DFT results

beta-silicon nitride (P63/m), vacant N lattice site, N site at Wyckoff 2c (3-fold axis), q = +1, without phonon–carrier scattering, orientational average
functional: PBEsol (partly with r2SCAN force constants) + T-matrix and Boltzmann transport
remark: the same calculation in r2SCAN missed its lab check on dopants that give free carriers; the defect's scattering is probably a little low; this method makes the pure crystal's conductivity far too high; a defect's relative effect may be much too large; a lower structure may have been missed; this charge state may not be the stable one
defect concentration at which κ_latt(300 K) is 10% below its defect-free value: 7.8e+18 per cm³
defect concentration at which κ_latt(300 K) is 50% below its defect-free value: 1.3e+20 per cm³

indium gallium zinc oxide (R3m), titanium incorporated on the zinc sublattice, ordered structure, charge state +2, phonon-carrier scattering neglected, directionally averaged
functional: PBEsol (partly with r2SCAN force constants) + T-matrix and Boltzmann transport
remark: the same calculation in r2SCAN missed its lab check on dopants that give free carriers; the defect's scattering is probably a little low; the real, disordered material conducts heat much less well
defect concentration at which κ_latt(300 K) is 10% below its defect-free value: 7.2e+19 per cm³

diamond (carbon), barium substitutional, charge-neutral
functional: HSE06 (partly with r2SCAN force constants) + T-matrix and Boltzmann transport
remark: the same calculation in r2SCAN missed its lab check; from a small supercell, whose images affect the defect strongly
defect concentration at which κ_latt(300 K) is 10% below its defect-free value: 7.7e+17 per cm³
defect concentration at which κ_latt(300 K) is 50% below its defect-free value: 1.1e+19 per cm³

3C-SiC (F-43m), Sn on C's site, neutral
functional: HSE06 (partly with r2SCAN force constants) + T-matrix and Boltzmann transport
remark: the same calculation in r2SCAN missed its lab check; may not be converged in the phonon mesh
defect concentration at which κ_latt(300 K) is 10% below its defect-free value: 1.5e+18 per cm³
defect concentration at which κ_latt(300 K) is 50% below its defect-free value: 3.7e+19 per cm³

zincblende Ge0.5Si0.5, calcium incorporated on the silicon sublattice, modeled as ordered, uncharged defect, with off-centering of the calcium atom
functional: PBEsol (partly with r2SCAN force constants) + T-matrix and Boltzmann transport
remark: the same calculation in r2SCAN missed its lab check; rough, as its electronic state depends on the k-points; the real, disordered material conducts heat much less well; rough, as an atom is too loosely held to be harmonic; rough, as it relaxed to another structure than r2SCAN's; that move may be an artifact of one k-point; rough, as its distortion may be an artifact of one k-point; sensitive to a small gap between the defect's levels
defect concentration at which κ_latt(300 K) is 10% below its defect-free value: 4.7e+17 per cm³
defect concentration at which κ_latt(300 K) is 50% below its defect-free value: 9.6e+18 per cm³

rutile germania (P42/mnm), tin incorporated on the germanium sublattice, defect charge q = 0, orientation-averaged
functional: HSE06 (partly with r2SCAN force constants) + T-matrix and Boltzmann transport
remark: the same calculation in r2SCAN missed its lab check
defect concentration at which κ_latt(300 K) is 10% below its defect-free value: 7.2e+19 per cm³

2H-aluminum nitride, magnesium incorporated on the aluminum sublattice, q = -1, w/o free-carrier scattering, directional avg.
functional: PBEsol (partly with r2SCAN force constants) + T-matrix and Boltzmann transport
remark: the same calculation in r2SCAN missed its lab check on dopants that give free carriers; the defect's scattering is probably a little low
defect concentration at which κ_latt(300 K) is 10% below its defect-free value: 4.1e+19 per cm³
defect concentration at which κ_latt(300 K) is 50% below its defect-free value: 6.3e+20 per cm³

cubic boron arsenide (F-43m), phosphorus incorporated on the boron sublattice, defect charge +2, carrier-phonon scattering not included
functional: r2SCAN + T-matrix and Boltzmann transport
remark: this method missed its lab check on dopants that give free carriers
defect concentration at which κ_latt(300 K) is 10% below its defect-free value: 1.1e+18 per cm³
defect concentration at which κ_latt(300 K) is 50% below its defect-free value: 1.4e+19 per cm³